We ran DFT (r2SCAN) on the (100) surface of Rb3O4F (I4/mmm) (10.1 Å film) and found that its work function is 3.78 eV.

When Y on the Hf site in cubic MnHfF$_6$ (#225) (1 in 4) is calculated with hybrid DFT (HSE06) (remark: doubtful: it includes the strain energy of another functional's geometry), the ΔE$_{sub}$ is 1.93 eV.

We ran DFT (PBEsol) on the (110) surface plane of tetragonal In$_2$AsBi (#122) (6.9 Å film) and found that its E$_{vac}$ − E$_{CBM}$ is 4.42 eV.

When a neutral Ti-on-Cr antisite in rhombohedral Ti$_3$CrN$_4$ (#166) (32-atom cell) is calculated with hybrid DFT (HSE06), the near-Fermi-level density of states (DOS, window half-width ≈ 0.4 eV) is 0.274 states/eV per atom, the spin polarization near the Fermi level is -15.28 %, the net magnetic moment of the simulation cell (spin only) is 4.945 μB and the highest spin moment of any atom is 2.366 μB.

We ran DFT (r2SCAN) on the (100) surface of Cs2VF4 (I4/mmm) (8.5 Å film) (remark: not the ground state) and found that its E$_{vac}$ − E$_{CBM}$ is 0.47 eV.

We ran DFT (r2SCAN) on La2O3-type uranium sesquinitride and found that its near-Fermi-level density of states (DOS, window half-width ≈ 0.2 eV) is 0.491 states/eV per atom, its spin polarization near the Fermi level is 100 % and its highest spin moment of any atom is 1.252 μB.

We ran PET-OMat-S (machine-learned potential) on Fe substituting for Rh in RhAl3 (P42/mnm) (1 in 8) and found that its ΔE$_{sub}$ is 0.86 eV.

We ran hybrid DFT (HSE06) on a freestanding sheet of Ge$_8$Se$_3$STe$_4$ (remark: doubtful: it includes the strain energy of another functional's geometry) and found that its enthalpy of mixing from the two-dimensional end members Ge$_2$SeTe and Ge$_2$STe of the same structure type is -0.128 meV per atom.